Calculated properties

r2SCAN+D3(BJ) gives Al2PNbO8 (space group Cmmm, no. 65) a ΔHf of -2.76 eV atom⁻¹. LAK gives RuAl2 (space group Fddd) (-1.5% uniaxial strain along [010]) a strain energy Es of 3.197 meV/atom and a uniaxial stress (tension positive) of -4.918 GPa.